First-principles data

With SCAN+rVV10, we obtain for the (100) surface of ScAsS in P4/nmm (10.9 Å film) a conduction band minimum below the vacuum level of 4.5 eV.